Simulation summary

amorphous Al2O3 surface bearing 7.2 OH groups per nm², tricarbonyl(trimethylenemethane)ruthenium adsorbed on a full inhibitor layer of (dimethylamino)trimethylsilane (bound by SiMe3(NMe2) + H* → SiC3H9* + C2H7N; 2.7 per nm²), in-plane cell area 1.11 nm²
functional: transition-state theory on optB88-vdW//r²SCAN+rVV10
remark: not checked against measurements; one patch of a glass that a learned potential made; the slab has a lower form; with estimated vibrations
Arrhenius activation energy Ea,des for desorption of the intact molecule, T = 250 °C: 0.75 eV
log10 of the rate coefficient for molecular desorption in s⁻¹ at 150 °C: 8.6
log10 of the rate coefficient for molecular desorption in s⁻¹ at 250 °C: 10.3
log10 of the rate coefficient for molecular desorption in s⁻¹ at 350 °C: 11.5

amorphous SiO2 with 4.1 OH per nm², pyrrole adsorbed, 1.45 nm² cell
functional: transition-state theory on r²SCAN+rVV10
remark: not checked against measurements; one patch of a glass that a learned potential made; the reference surface relaxed to a lower form; the slab has a lower form
Arrhenius activation energy Ea,des for desorption of the intact molecule, T = 250 °C: 0.79 eV
log10(A_des / s⁻¹) for molecular desorption at 250 °C: 16.2
log10 of the rate coefficient for molecular desorption in s⁻¹ at 150 °C: 6.8
log10 of the rate coefficient for molecular desorption in s⁻¹ at 250 °C: 8.6
log10 of the rate coefficient for molecular desorption in s⁻¹ at 350 °C: 9.8
log10 of the rate coefficient for molecular desorption in s⁻¹ at 450 °C: 10.7

amorphous WO3 with 4.1 OH per nm² (a model of tungsten's native oxide), bis(ethylcyclopentadienyl)ruthenium adsorbed on a full inhibitor layer of bis(dimethylamino)dimethylsilane (bound by SiMe2(NMe2)2 + 2 H* → SiC4H13N* + C2H7N; 2.0 per nm²), 1.46 nm² cell
functional: transition-state theory on rev-vdW-DF2//r²SCAN+rVV10
remark: not checked against measurements; one patch of a glass that a learned potential made; with estimated vibrations
Arrhenius activation energy Ea,des for desorption of the intact molecule, T = 250 °C: 0.59 eV
log10 of the rate coefficient for molecular desorption in s⁻¹ at 150 °C: 11.2
log10 of the rate coefficient for molecular desorption in s⁻¹ at 250 °C: 12.6

Mo native oxide, modeled as a-MoO3 with 4.1 OH/nm², acetylacetone (enol) adsorbed, in-plane cell area 1.46 nm²
functional: transition-state theory on rev-vdW-DF2//r²SCAN+rVV10
remark: not checked against measurements; a structure isn't fully relaxed; one patch of a glass that a learned potential made
Arrhenius activation energy Ea,des for desorption of the intact molecule, T = 250 °C: 0.73 eV
log10 of the rate coefficient for molecular desorption in s⁻¹ at 150 °C: 9.8
log10 of the rate coefficient for molecular desorption in s⁻¹ at 250 °C: 11.5
log10 of the rate coefficient for molecular desorption in s⁻¹ at 350 °C: 12.6

amorphous Si3N4, surface groups: 4.3 NH2/nm² + 4.3 NH/nm², BCl3 adsorbed, in-plane cell area 1.16 nm²
functional: transition-state theory on optB88-vdW//r²SCAN+rVV10
remark: not checked against measurements; includes a surface proton's move; one patch of a glass that a learned potential made; the slab has a lower form
Arrhenius activation energy Ea,des for desorption of the intact molecule, T = 250 °C: 1.69 eV
log10 of the rate coefficient for molecular desorption in s⁻¹ at 150 °C: -2.7
log10 of the rate coefficient for molecular desorption in s⁻¹ at 250 °C: 1.1
log10 of the rate coefficient for molecular desorption in s⁻¹ at 350 °C: 3.7
log10 of the rate coefficient for molecular desorption in s⁻¹ at 450 °C: 5.6

bare (110) face of tungsten, (cyclopentadienyl)tris(dimethylamido)hafnium adsorbed on a full inhibitor layer of N,N-dimethylaniline (bound by PhNMe2 → C8H10N* + ½ H2; 2.0 per nm²), less one molecule per cell,, in-plane cell area 1.48 nm²
functional: transition-state theory on r²SCAN+rVV10
remark: not checked against measurements; with estimated vibrations
Arrhenius activation energy Ea,des for desorption of the intact molecule, T = 250 °C: 2.24 eV
log10(A_des / s⁻¹) for molecular desorption at 250 °C: 24.0
log10 of the rate coefficient for molecular desorption in s⁻¹ at 150 °C: -2.6
log10 of the rate coefficient for molecular desorption in s⁻¹ at 250 °C: 2.5
log10 of the rate coefficient for molecular desorption in s⁻¹ at 350 °C: 5.9

bare (100) face of copper, aniline adsorbed, in-plane cell area 1.01 nm²
functional: transition-state theory on rev-vdW-DF2//r²SCAN+rVV10
remark: this method missed its lab check on desorption
Arrhenius activation energy Ea,des for desorption of the intact molecule, T = 250 °C: 0.88 eV
log10 of the rate coefficient for molecular desorption in s⁻¹ at 150 °C: 7.2
log10 of the rate coefficient for molecular desorption in s⁻¹ at 250 °C: 9.2
log10 of the rate coefficient for molecular desorption in s⁻¹ at 350 °C: 10.6
log10 of the rate coefficient for molecular desorption in s⁻¹ at 450 °C: 11.5

bare (0001) face of ruthenium, Hf(NO3)4 adsorbed on a full inhibitor layer of acetic acid (bound by AcOH → C2H3O2* + ½ H2; 7.6 per nm²), in-plane cell area 1.57 nm²
functional: transition-state theory on rev-vdW-DF2//r²SCAN+rVV10
remark: not checked against measurements; the adsorbed precursor is ionized, so this holds only at about one per cell; with estimated vibrations
Arrhenius activation energy Ea,des for desorption of the intact molecule, T = 250 °C: 0.73 eV
log10 of the rate coefficient for molecular desorption in s⁻¹ at 150 °C: 8.9
log10 of the rate coefficient for molecular desorption in s⁻¹ at 250 °C: 10.6
log10 of the rate coefficient for molecular desorption in s⁻¹ at 350 °C: 11.7

amorphous Ta2O5 with 4.7 OH per nm², bis(ethylcyclopentadienyl)ruthenium adsorbed on a full inhibitor layer of (dimethylamino)trimethylsilane (bound by SiMe3(NMe2) + H* → SiC3H9* + C2H7N; 3.9 per nm²), less one molecule per cell,, 1.27 nm² cell
functional: transition-state theory on ωB97M-V//r²SCAN+rVV10
remark: not checked against measurements; crowded by its periodic images; one patch of a glass that a learned potential made; the slab has a lower form; with estimated vibrations
Arrhenius activation energy Ea,des for desorption of the intact molecule, T = 250 °C: 0.69 eV
log10 of the rate coefficient for molecular desorption in s⁻¹ at 150 °C: 10.0
log10 of the rate coefficient for molecular desorption in s⁻¹ at 250 °C: 11.6
log10 of the rate coefficient for molecular desorption in s⁻¹ at 350 °C: 12.6

clean TiN (100) facet, MoF6 adsorbed on a full inhibitor layer of bis(dimethylamino)dimethylsilane (bound by SiMe2(NMe2)2 → SiC4H12N* + C2H6N*; 1.1 per nm²), less one molecule per cell,, in-plane cell area 1.78 nm²
functional: transition-state theory on rev-vdW-DF2//r²SCAN+rVV10
remark: not checked against measurements; with estimated vibrations
Arrhenius activation energy Ea,des for desorption of the intact molecule, T = 400 °C: 4.43 eV
log10 of the rate coefficient for molecular desorption in s⁻¹ at 250 °C: -24.9
log10 of the rate coefficient for molecular desorption in s⁻¹ at 400 °C: -15.4
log10 of the rate coefficient for molecular desorption in s⁻¹ at 550 °C: -9.4

bare (111) face of platinum, trichloro(cyclopentadienyl)hafnium adsorbed, in-plane cell area 1.07 nm²
functional: transition-state theory on r²SCAN+rVV10
remark: its electronic state is in doubt
Arrhenius activation energy Ea,des for desorption of the intact molecule, T = 250 °C: 1.89 eV
log10(A_des / s⁻¹) for molecular desorption at 250 °C: 18.6
log10 of the rate coefficient for molecular desorption in s⁻¹ at 150 °C: -4.0
log10 of the rate coefficient for molecular desorption in s⁻¹ at 250 °C: 0.3
log10 of the rate coefficient for molecular desorption in s⁻¹ at 350 °C: 3.3
log10 of the rate coefficient for molecular desorption in s⁻¹ at 450 °C: 5.3

amorphous TiO2 surface bearing 4.1 OH groups per nm², butylphosphonic acid adsorbed, in-plane cell area 1.46 nm²
functional: transition-state theory on rev-vdW-DF2//r²SCAN+rVV10
remark: not checked against measurements; one patch of a glass that a learned potential made
Arrhenius activation energy Ea,des for desorption of the intact molecule, T = 250 °C: 1.88 eV
log10 of the rate coefficient for molecular desorption in s⁻¹ at 150 °C: -1.3
log10 of the rate coefficient for molecular desorption in s⁻¹ at 250 °C: 3.0
log10 of the rate coefficient for molecular desorption in s⁻¹ at 350 °C: 5.9
log10 of the rate coefficient for molecular desorption in s⁻¹ at 450 °C: 8.0

bare Co(0001), (dimethylamino)trimethylsilane adsorbed, 0.84 nm² cell
functional: transition-state theory on optB88-vdW//r²SCAN+rVV10
remark: not checked against measurements
Arrhenius activation energy Ea,des for desorption of the intact molecule, T = 250 °C: 0.90 eV
log10 of the rate coefficient for molecular desorption in s⁻¹ at 150 °C: 7.7
log10 of the rate coefficient for molecular desorption in s⁻¹ at 250 °C: 9.8
log10 of the rate coefficient for molecular desorption in s⁻¹ at 350 °C: 11.1
log10 of the rate coefficient for molecular desorption in s⁻¹ at 450 °C: 12.1

amorphous HfO2 surface bearing 6.7 OH groups per nm², tetrakis(dimethylamido)hafnium adsorbed on a full inhibitor layer of CF3COOH (bound by CF3COOH + OH* → C2O2F3* + H2O; 4.2 per nm²), less one molecule per cell,, in-plane cell area 1.19 nm²
functional: transition-state theory on ωB97M-V//r²SCAN+rVV10
remark: not checked against measurements; one patch of a glass that a learned potential made; with estimated vibrations
Arrhenius activation energy Ea,des for desorption of the intact molecule, T = 250 °C: 0.90 eV
log10 of the rate coefficient for molecular desorption in s⁻¹ at 150 °C: 8.3
log10 of the rate coefficient for molecular desorption in s⁻¹ at 250 °C: 10.4
log10 of the rate coefficient for molecular desorption in s⁻¹ at 350 °C: 11.8

amorphous Si2N2O slab bearing NH2 (1.7 nm⁻²), OH (3.4 nm⁻²) and NH (3.4 nm⁻²), MoOCl4 adsorbed, in-plane cell area 1.18 nm²
functional: transition-state theory on optB88-vdW//r²SCAN+rVV10
remark: not checked against measurements; one patch of a glass that a learned potential made; the slab has a lower form
Arrhenius activation energy Ea,des for desorption of the intact molecule, T = 250 °C: 1.09 eV
log10 of the rate coefficient for molecular desorption in s⁻¹ at 150 °C: 4.1
log10 of the rate coefficient for molecular desorption in s⁻¹ at 250 °C: 6.6
log10 of the rate coefficient for molecular desorption in s⁻¹ at 350 °C: 8.3
log10 of the rate coefficient for molecular desorption in s⁻¹ at 450 °C: 9.5

bare Mo(110), MoCl5 adsorbed on a full inhibitor layer of methanethiol (bound by MeSH → CH3S* + ½ H2; 7.8 per nm²), 1.54 nm² cell
functional: transition-state theory on rev-vdW-DF2//r²SCAN+rVV10
remark: not checked against measurements; each molecule is taken to wait as the bound ion; the adsorbed precursor is ionized, so this holds only at about one per cell; with estimated vibrations
Arrhenius activation energy Ea,des for desorption of the intact molecule, T = 400 °C: 1.91 eV
log10 of the rate coefficient for molecular desorption in s⁻¹ at 250 °C: -1.6
log10 of the rate coefficient for molecular desorption in s⁻¹ at 400 °C: 2.6
log10 of the rate coefficient for molecular desorption in s⁻¹ at 550 °C: 5.1